Computed values

Compound & Symmetry & Functional & Result \\
\hline
CrFeO2F2 & No. 25 & HSE06 & maximum magnitude of the atomic-sphere moment μ(Fe) 4.02 Bohr magnetons; maximum magnitude of the atomic-sphere moment μ(Cr) 2.45 Bohr magnetons; maximum magnitude of the atomic-sphere moment μ(O) 0.21 Bohr magnetons; maximum magnitude of the atomic-sphere moment μ(F) 0.15 Bohr magnetons \\
AgCu4Sr & No. 65 & r2SCAN & minimum Cu–Cu interatomic distance 2.48 angstrom; Cu–Ag nearest-neighbor distance 2.74 angstrom; Sr–Cu nearest-neighbor distance 3.00 angstrom \\
Ho2PrK3Te6 & No. 12 & r²SCAN+rVV10 & enthalpy of formation -1.65 eV atom⁻¹ \\
YMnInS3 & Pnma & HSE06 & theoretical min. direct gap 1.80 eV \\
Mg2La2Sb2N & No. 139 & r2SCAN & N(EF) with SOC 0.30 per eV per atom \\
Rh3Ba2 & No. 43 & r2SCAN & plasma energy ħω_p 2.26 eV; RMS Fermi velocity 2.26 ×10⁵ m/s; bulk resistivity × electron mean free path 24.4 ×10⁻¹⁶ Ω m²; lowest free-carrier plasma energy 1.41 eV; maximum plasma energy ħω_p 2.80 eV; product of bulk resistivity and mean free path (ρ0λ) along the optimal axis 17.1 ×10⁻¹⁶ Ω m² \\
Sc5Hf2Zr5 & P-1 & r2SCAN & Sc 3d projected DOS at the Fermi level (states/eV per Sc atom) 0.79; Hf 5d projected DOS at the Fermi level (states/eV per Hf atom) 1.01; Zr 4d projected DOS at the Fermi level (states/eV per Zr atom) 0.97 \\
sodium pentahydrogen bis(phosphate) & No. 14 & r2SCAN & effective electron mass at 9° to the a direction 0.56 m_e; conduction-band effective mass normal to that direction 0.55 m_e \\